First-principles data

HSE06 predicts that a S dopant on an O site (S(O)) (site 3 of 3) in La2CrO6 in C2/c (sublattice concentration 1/24) has a substitution energy of 3.31 eV.
PET-MAD-S 1.6 (machine-learned potential) predicts that an As dopant on a Te site (As(Te)) in Cu3VS3Te in R3m (sublattice concentration 1/4) has a substitution energy of 0.71 eV.
PBEsol gives Hg substituting for Ga (9-fold site) in YPd6Ga4 in P-6m2 (1 in 12) a substitution energy of 2.06 eV.
PBEsol predicts that Mn substituting for Ta in Ta2V3Ni in R-3m (1 in 8) has a substitution energy of 1.02 eV.
r2SCAN predicts that a Sn dopant on an Al site (Sn(Al)) (next to 4 As) in Ga5Al2As6Sb in R3m (sublattice concentration 1/6) (remark: doubtful) has a substitution energy of 1.89 eV.
MS1 predicts that a Li dopant on an Ag site (Li(Ag)) (site 4 of 5) in Ag5Al3 in R3m (sublattice concentration 1/20) (remark: doubtful: it includes the strain energy of another functional's geometry) has a substitution energy of -0.40 eV.
PBEsol gives P substituting for N in Ti2AlN in P63/mmc (1 in 8) a substitution energy of 3.54 eV.
PBEsol gives Cd substituting for Al in AlSb in Pa-3 (1 in 16) a substitution energy of 0.24 eV.
HSE06 gives H substituting for C (4-fold site) in Al6C3N2 in R-3m (1 in 9) (remark: doubtful) a substitution energy of 2.43 eV.
HSE06 predicts that a Sn dopant on an In site (Sn(In)) in Ca8PtIn2 in P-1 (sublattice concentration 1/6) (remark: doubtful: it includes the strain energy of another functional's geometry) has a substitution energy of -0.75 eV.
LDA gives an Au dopant on a Pd site (Au(Pd)) (next to 3 Ca and 6 In) in CaPdIn in P31m (sublattice concentration 1/9) (remark: doubtful: it includes the strain energy of another functional's geometry) a substitution energy of 0.23 eV.
PBEsol gives Hf substituting for Zr in ZrTa2AlC2 in P63/mmc (1 in 8) a substitution energy of -0.09 eV.
r2SCAN-L predicts that an Au dopant on an Al site (Au(Al)) in L21 TiCu2Al (sublattice concentration 1/8) (remark: doubtful: it includes the strain energy of another functional's geometry) has a substitution energy of 0.42 eV.
vdW-DF-cx predicts that a C dopant on a P site (C(P)) (next to 6 Ti) in ordered Hf0.25Ti0.75As0.5P0.5 in P3m1 (sublattice concentration 1/8) (remark: doubtful: it includes the strain energy of another functional's geometry) has a substitution energy of 1.26 eV.
HSE06 gives Te substituting for Sb in GaAl5As5Sb in P3m1 (1 in 4) (remark: doubtful: it includes the strain energy of another functional's geometry) a substitution energy of 0.44 eV.
MACE-MPA-0 (machine-learned potential) gives a Cd dopant on a Ta site (Cd(Ta)) in CrB-type TaB (sublattice concentration 1/14) a substitution energy of 4.21 eV.